Within PBEsol, TaNbCr<sub>3</sub>Co in P2/m is found to have an electronic DOS in a window of about ±0.4 eV centered on the Fermi energy of 1.324 states/eV per atom, a spin polarization near the Fermi level of -0.44 % and a maximum site-projected spin moment of 0.240 Bohr magnetons.
A neutral Mo vacancy (site 2 of 2) in TiMoSiC3 in P3m1 (48-atom cell) was studied in PBEsol, where its electronic DOS in a window of about ±0.4 eV centered on the Fermi energy equals 0.278 states/eV per atom.
Within r2SCAN, the point defect Se<sub>O</sub> (site 3 of 3) in WPO<sub>5</sub> in C2/c (1 out of 20) is found to have an electronic DOS in a window of about ±0.4 eV centered on the Fermi energy of 0.406 states/eV per atom.
The point defect V<sub>Ni</sub><sup>0</sup> in Zr<sub>3</sub>PtNi<sub>2</sub>Zn<sub>3</sub> in P31m (supercell size: 27 atoms) was studied in r2SCAN+rVV10, where its electronic DOS in a window of about ±0.4 eV centered on the Fermi energy equals 0.665 states/eV per atom.
The point defect Si<sub>P</sub> in Al<sub>2</sub>PAs in C2/m (1 out of 12) was studied in r2SCAN+SOC, where its electronic DOS in a window of about ±0.4 eV centered on the Fermi energy equals 0.214 states/eV per atom.
The point defect Si<sub>In</sub> in La<sub>3</sub>InO in R-3m (1 out of 7) was studied in r2SCAN+SOC, where its electronic DOS in a window of about ±0.4 eV centered on the Fermi energy equals 0.711 states/eV per atom.
Within HSE06, the point defect V<sub>Cl</sub><sup>0</sup> (site 1 of 2) in Na<sub>2</sub>AgPbCl<sub>6</sub> in R3 (supercell size: 30 atoms) is found to have an electronic DOS in a window of about ±0.4 eV centered on the Fermi energy of 0.174 states/eV per atom.
Within HISS, the point defect Pb<sub>Sn</sub> in NiCuSn<sub>2</sub> in P-3m1 (1 out of 18) is found to have an electronic DOS in a window of about ±0.4 eV centered on the Fermi energy of 0.291 states/eV per atom.
Within PBEsol, V<sub>3</sub>Ir<sub>2</sub> in Fmmm is found to have an electronic DOS in a window of about ±0.4 eV centered on the Fermi energy of 0.885 states/eV per atom.
Within r2SCAN+rVV10+SOC, Pt<sub>3</sub>Ni<sub>2</sub>CuAl<sub>9</sub> in P3m1 is found to have an electronic DOS in a window of about ±0.4 eV centered on the Fermi energy of 0.196 states/eV per atom.
Co<sub>5</sub>Ge<sub>3</sub> in P6<sub>3</sub>/mcm was studied in HISS (remark: doubtful: the run may have ended in a false, metastable or unconverged electronic or spin state), where its electronic DOS in a window of about ±0.4 eV centered on the Fermi energy equals 0.136 states/eV per atom, its spin polarization near the Fermi level equals 38.11 % and its maximum site-projected spin moment equals 1.877 Bohr magnetons.
LaY<sub>2</sub>Ga<sub>6</sub> in R-3m was studied in AM05, where its electronic DOS in a window of about ±0.4 eV centered on the Fermi energy equals 0.469 states/eV per atom.
The point defect Si<sub>Ge</sub> in ZrCuGe in I4/mmm (1 out of 10) was studied in HSE06, where its electronic DOS in a window of about ±0.4 eV centered on the Fermi energy equals 0.248 states/eV per atom.
Li substituting for Au (11-fold site) in CoAu2In2 in P3m1 (1 in 12) was studied in SOGGA, where its electronic DOS in a window of about ±0.4 eV centered on the Fermi energy equals 0.825 states/eV per atom and its maximum site-projected spin moment equals 1.247 Bohr magnetons.
Pt<sub>6</sub>TeSe<sub>5</sub> in R32 was studied in r2SCAN, where its electronic DOS in a window of about ±0.4 eV centered on the Fermi energy equals 0.545 states/eV per atom.
Within HISS, Fe<sub>2</sub>PdAl<sub>2</sub>B<sub>2</sub> in Cmmm is found to have an electronic DOS in a window of about ±0.4 eV centered on the Fermi energy of 0.163 states/eV per atom, a spin polarization near the Fermi level of -4.02 % and a maximum site-projected spin moment of 2.111 Bohr magnetons.